{"formula": "iron palladium (FePd)", "sg": "#166", "case": "(11-20) slab, 6.7 Å thick", "xc": "PBEsol", "γ_surf [J/m^2]": 2.06}